- ordered W0.1Mo0.9 (P4/mmm), tantalum replacing tungsten (Ta_W), 1 in 4: HSE06 density of states within about 0.4 eV of the Fermi level 0.453 states/eV per atom
- Ga3PSb2 (R3), In substituting for Ga (site 3 of 4), 1 in 24: PBEsol substitution energy 0.43 eV
- Co3Pt2Al, (110)-oriented film, about 8 Å thick ({110} on the underlying tetragonal axes), with Ti for the outermost Al: PBEsol work function 4.83 eV
- Ru3CuAl6 (Amm2), neutral vacant aluminum site (Va_Al) (site 2 of 6), 30-atom cell: HSEsol density of states within about 0.4 eV of the Fermi level 0.272 states/eV per atom
- AgSn4Se5 (I4/m): r2SCAN volume 25.6 Å³ per atom
- Hf2NiCu3Ga2 (P3m1): MACE-MPA-0 (machine-learned potential) lowest optical phonon at the zone centre (negative if imaginary) 83.49 cm⁻¹
- VCo2NiSi5 (P3m1), indium replacing silicon (In_Si) (site 1 of 5), 1 in 20: HSE06 density of states within about 0.4 eV of the Fermi level 0.202 states/eV per atom
- VNbO4 (Pbcn), nickel replacing vanadium (Ni_V), 1 in 8: r2SCAN lattice constant a 4.564 Å, lattice constant b 11.62 Å, lattice constant c 4.843 Å, mean distance from the doped site to its 6 nearest neighbours 2.027 Å, change in volume per atom -0.129 %
- ordered Mg0.5Cd0.5Se (P-4m2): HSE06 hole mass (harmonic mean over directions) 0.418 m_e, energy of mixing from CdSe and MgSe in the F-43m structure 1.478 meV/atom
- Bi2In2GaSbSe9 (Cm): optB86b-vdW (remark: doubtful: it includes the strain energy of another functional's geometry) energy of mixing from Bi2In2Sb2Se9 and Bi2In2Ga2Se9 in the C2/m structure 1.093 meV/atom
- Ruddlesden-Popper K3Cu2F7, neutral vacant potassium site (Va_K) (12-fold site), 24-atom cell: r2SCAN density of states within about 0.4 eV of the Fermi level 0.141 states/eV per atom, spin polarisation near the Fermi level -97.93 %, net spin moment of the cell 5 μB, largest spin moment on one atom 0.927 μB
- GeC (P2/m), neutral Ge vacancy (site 1 of 2), 32-atom cell, Ge-rich: r2SCAN (remark: doubtful: it includes the strain energy of another functional's geometry) formation energy 2.61 eV
- Ag2Al7 (P-31m): MGGAC (remark: doubtful) density of states within about 0.2 eV of the Fermi level 0.273 states/eV per atom
- A15 V3Pt (Pm-3n), Cd substituting for Pt, 1 in 8: r2SCAN+SOC (remark: doubtful: it includes the strain energy of another functional's geometry) substitution energy 3.12 eV
- CaY2Cu (P4/mmm), (110) surface, 4.9 Å film: PET-OMAD-S (machine-learned potential) surface energy 0.72 J/m²
- CuAsF5 (C2/c), isolated sheet, 1 layer: LDA (remark: not the ground state) net magnetic moment 0.00 μB per atom
- Mg2Ir3Sb (P-3m1), (10-10) surface, 15.3 Å film: r2SCAN+SOC density of states within about 0.2 eV of the Fermi level 0.344 states/eV per atom
- MgTiIrPt (I-4m2), (100) surface, 6.2 Å film: r2SCAN+SOC work function 4.44 eV
- IrRh4 (110) (I4/m), 8.5 Å film: PBEsol density of states within about 0.2 eV of the Fermi level 1.423 states/eV per atom
- Ta3NiS6 (P6322), neutral vacant tantalum site (Va_Ta) (site 1 of 2), 40-atom cell: LDA density of states within about 0.4 eV of the Fermi level 0.515 states/eV per atom, spin polarisation near the Fermi level -2.69 %, net spin moment of the cell 2.141 μB, largest spin moment on one atom 0.598 μB
- Ru3Pt2Ni (Cm): SevenNet-l3i5 (machine-learned potential) shear modulus (Hill average) 64.40 GPa, Young's modulus (Hill average) 178.1 GPa, Poisson's ratio (Hill average) 0.382, longitudinal speed of sound in a polycrystal 4.786 km/s, transverse speed of sound in a polycrystal 2.089 km/s, elastic Debye temperature 290.7 K
- K2PdF6 (P-3m1), neutral native palladium interstitial (Pd_i), 27-atom cell: HISS (remark: doubtful) calculated widest gap near the Fermi level 2.442 eV
- WMo2AlN4 (11-20) (P3m1), 5.9 Å film: rev-vdW-DF2 calculated smallest direct gap 0.196 eV
- CsYbI3 (001) (Pnma), 4.2 Å film: PBEsol calculated band gap 0.68 eV